First-principles data

| compound | case | method | remark | result |
|---|---|---|---|---|
| bare Ti(0001) surface | ordered monolayer of the thiol C12H26S (R-SH → RS* + ½ H2, R = dodecyl), 4.49 molecules per nm², 1 per cell | optB88-vdW on rev-vdW-DF2 geometries | this kind of calculation missed its lab check; r2SCAN+rVV10's magnetism here may be an artefact; such changes were mostly too negative; noisy by about 0.05 eV; without spin, though the layer may be magnetic | ΔWF upon coating -1.91 eV |
| clean Ta(110) surface | Cl atom (bonded to 3 Ta of the surface; one of 3 alike) of reacted SiCl4 (split into ClSi (on Ta) and 3 × Cl (on Ta)), coverage 0.81 per nm² | r2SCAN+rVV10 | other products may be lower | smallest r(Cl–Ta) to a substrate atom 2.51 Å; largest Cl(adsorbate)–Ta(surface) bond distance 2.63 Å; height relative to the topmost heavy atom of the surface before adsorption 1.9 Å |
| bare (101) surface of anatase TiO2 | N atom (bonded to H and 2 C; donating an H bond to O) of intact adsorbed pyrrole, coverage 0.86 per nm² | PBEsol ΔSCF on r2SCAN+rVV10 geometries | - | N 1s core-level binding energy (CLBE, from the surface's pre-adsorption vacuum level, aligned to one measured peak) 405.43 eV |
| amorphous indium gallium oxide with an atomic In:Ga ratio of 1:2 | O atom (bonded to 1 In and 2 Ga; 2.95 Å from the defect) (the higher in coupling of 2 such) at an O vacancy holding one H (charge +1; as H on metal; the missing O was bonded to 2 In and 1 Ga; nearest metals Ga at 1.9 Å, In at 2.7 Å, Ga at 3.0 Å, Ga at 3.2 Å and In at 3.2 Å) | r2SCAN meta-GGA | such values missed their lab check; a learned potential made the glass | electric quadrupole coupling constant C_Q of the O-17 nucleus 5.69 MHz; asymmetry parameter η of the electric field gradient tensor 0.15 |